Calculated properties

r2SCAN shifted to the HSE06 gap predicts that OsPuMg2O8 [Cmmm, No. 65] has a calculated absorption onset relative to the band gap of 0.34 eV, a direct absorption edge (α = 10 μm⁻¹) of 2.09 eV, a direct absorption coefficient at 589 nm of 11 per μm and an ideal solar cell efficiency for a 0.5 μm thick absorber with direct absorption only of 23.2 %.